Computed values

1. cyclo-CCCH2CH2CCCH2CH2 adsorbed on Ir(211): rev-vdW-DF2 shortest bond from adsorbate C to surface Ir 2.09 Å, longest C-C bond length within the adsorbate 1.59 Å